{"compound": "NaScS2", "space_group": "R-3m", "method": "r²SCAN", "relative energy of the chalcopyrite form [meV per atom]": 239}
{"compound": "MgHgO2", "space_group": "R-3m", "method": "r²SCAN", "relative energy of the chalcopyrite form [meV per atom]": 151}
{"compound": "IrNaS2", "space_group": "R-3m, rhombohedral", "method": "r²SCAN", "relative energy of the chalcopyrite form [meV per atom]": 282}
{"compound": "sodium indate", "space_group": "R-3m, rhombohedral", "method": "r²SCAN", "relative energy of the chalcopyrite form [meV per atom]": 176}